Compound & Symmetry & Functional & Remark & Result \\
\hline
TlNbB2O6 & Pna21 & r2SCAN & - & energy gain upon hole self-trapping 0.87 eV; separation between the STH level and the top of the valence band 2.17 eV \\
w-aluminum nitride & - & r2SCAN & no self-trapped carrier was found & energy gain upon hole self-trapping 0.00 eV \\
α-TeO2 & P41212 & r2SCAN & - & energy gain upon hole self-trapping 0.36 eV; separation between the STH level and the top of the valence band 0.94 eV \\
(NH$_4$)$_3$CsSn$_4$F$_{12}$ & P1 & r2SCAN & - & energy gain upon hole self-trapping 1.26 eV; separation between the STH level and the top of the valence band 3.06 eV \\
Cs$_6$Ta$_5$NbBrF$_{35}$ & P1 & r2SCAN+rVV10 & - & energy gain upon hole self-trapping 1.60 eV; separation between the STH level and the top of the valence band 3.24 eV \\
Na6O(SO4)2 & Fm-3m & r2SCAN+rVV10 & - & energy gain upon hole self-trapping 0.86 eV; separation between the STH level and the top of the valence band 1.81 eV \\
strontium zinc oxide (SrZnO$_2$) & Pnma & r2SCAN & - & energy gain upon hole self-trapping 0.21 eV; separation between the STH level and the top of the valence band 0.70 eV \\
LiCuAl2S4 & P21 & r2SCAN & no self-trapped carrier was found & energy gain upon hole self-trapping 0.00 eV \\